Crystal, Case, Method, Remark, "Surface segregation energy from an interstitial site in bulk W, solute at its most stable site on either fracture surface (negative if bound) [eV]"
bcc W Σ5 (310)[001] symmetrical tilt grain boundary with B impurity, 1 solute atom per 0.79 nm², r2SCAN meta-GGA, not checked against measurements, -3.87